a-InGaZnO4 (cooling rate 270 K/ps), Ga atom (neighbours O at 1.83, 1.86, 1.88 and 1.95 Å; nearest metal Ga at 2.96 Å; 2.15 Å from the defect) at an O vacancy (charge +2; the missing O was bonded to 1 In, 2 Ga and 1 Zn; nearest metals Ga at 2.1 Å, In at 2.2 Å, Ga at 2.3 Å, Zn at 2.4 Å and Ga at 3.6 Å); DFT-r2SCAN (remark: such values missed their lab check; a learned potential made the glass); nuclear quadrupole coupling constant C_Q of ⁷¹Ga: 47.6 MHz; asymmetry parameter η of the electric field gradient tensor: 0.30